CsNiTlAs2 in Cmcm, No. 63 by r2SCAN+rVV10 => density 6.47 g/cm³, energy above competing phases 51 meV/atom, cohesive energy 3.18 eV/atom
CsGaH3 in C2/m, No. 12 by r2SCAN+rVV10 => density 3.14 g/cm³, cohesive energy 2.45 eV/atom
Li3Be2GeSi in R3m, No. 160 by DFT (r2SCAN) => density 2.43 g/cm³, energy above competing phases 88 meV/atom, cohesive energy 3.13 eV/atom, states at Fermi level 0.20 per eV per atom
RbCo2P2 in I4/mmm, No. 139 by DFT (r2SCAN) => density 4.76 g/cm³, energy above competing phases -84 meV/atom, cohesive energy 3.97 eV/atom, states at Fermi level 0.35 per eV per atom